formula & symmetry & system & method & remark & result \\
\hline
Sr$_2$Ti$_6$O$_{11}$N$_2$ & No. 8 & hole transport & r²SCAN + SOC & The holes are so heavy that they may hop rather than move in bands, which the calculation assumes & Seebeck coefficient α for a doping density of 1e+18/cm³ at 300 K 702 μV K⁻¹; Seebeck coefficient α for a doping density of 1e+19/cm³ at 300 K 503 μV K⁻¹; Seebeck coefficient α for a doping density of 1e+20/cm³ at 300 K 305 μV K⁻¹; Seebeck coefficient α for a doping density of 1e+21/cm³ at 300 K 106 μV K⁻¹ \\
MnZrSnO$_6$ & No. 102 & - & r²SCAN+U and HSE06 & signs depend on the cell's orientation & piezoelectric charge coefficient d15 -0.3 pC/N; piezoelectric charge coefficient d31 0.3 pC/N; piezoelectric charge coefficient d33 -0.5 pC/N \\
GaAlO$_3$ & No. 33 & - & hybrid DFT (HSE06) & - & optical permittivity ε$_{opt}$ 3.34; RI 1.83; optical birefringence 0.009; R (below E$_g$) 0.086; electronic polarizability volume 5.03 Å³ per formula unit \\
Ba2HfSe2S2 & I4/mmm & electrons & r²SCAN + SOC & The undoped crystal's own electrons and holes change the coefficient by 10 μV/K or more up to 10¹⁸ per cm³ at 900 K, and the second set's often at heavier doping and lower temperature too. Those values hang on the gap, and on giving electrons and holes the same relaxation time. r2SCAN usually makes a gap too narrow. HSE06 gives these bands a gap of 1.27 eV & Seebeck coefficient α for a doping density of 1e+18/cm³ at 900 K -466 μV K⁻¹; Seebeck coefficient α for a doping density of 1e+19/cm³ at 900 K -344 μV K⁻¹; Seebeck coefficient α for a doping density of 1e+20/cm³ at 900 K -150 μV K⁻¹ \\
ScZrTaO$_6$ & No. 102 & - & DFT (r2SCAN) & - & optical permittivity ε$_{opt}$ 4.77; ionic contribution to the dielectric constant 30.2; RI 2.18; optical birefringence 0.120; R (below E$_g$) 0.138; electronic polarizability volume 14.6 Å³ per formula unit \\
BaZr(BO3)2 & R-3c & holes & r²SCAN + SOC & - & maximum power factor per unit relaxation time (PF/τ) at 300 K 8.1 ×10¹⁰ W/(m K² s); maximum power factor per unit relaxation time (PF/τ) at 600 K 19 ×10¹⁰ W/(m K² s); maximum power factor per unit relaxation time (PF/τ) at 900 K 26 ×10¹⁰ W/(m K² s) \\
AgAlGeTe4 & I-4 & - & r²SCAN + SOC & The undoped crystal's own electrons and holes change the coefficient by 10 μV/K or more up to 10¹⁸ per cm³ at 600 K and up to 10¹⁹ at 900 K, and the second set's often at heavier doping and lower temperature too. Those values hang on the gap, and on giving electrons and holes the same relaxation time. r2SCAN usually makes a gap too narrow. HSE06 gives these bands a gap of 0.88 eV & undoped electrical conductivity over relaxation time along the a axis at 300 K 6.3e-05 ×10¹⁸ per Ω m s; undoped electrical conductivity over relaxation time along the a axis at 600 K 0.020 ×10¹⁸ per Ω m s; undoped electrical conductivity over relaxation time along the a axis at 900 K 0.18 ×10¹⁸ per Ω m s; intrinsic c-axis conductivity normalised by the relaxation time τ at 300 K 5.8e-05 ×10¹⁸ per Ω m s; intrinsic c-axis conductivity normalised by the relaxation time τ at 600 K 0.022 ×10¹⁸ per Ω m s; intrinsic c-axis conductivity normalised by the relaxation time τ at 900 K 0.22 ×10¹⁸ per Ω m s \\
K2ZnH4 & Pnma & holes & HSE06 + SOC & - & Seebeck coefficient α for a doping density of 1e+18/cm³ at 900 K 762 μV K⁻¹; Seebeck coefficient α for a doping density of 1e+19/cm³ at 900 K 564 μV K⁻¹; Seebeck coefficient α for a doping density of 1e+20/cm³ at 900 K 366 μV K⁻¹; Seebeck coefficient α for a doping density of 1e+21/cm³ at 900 K 173 μV K⁻¹ \\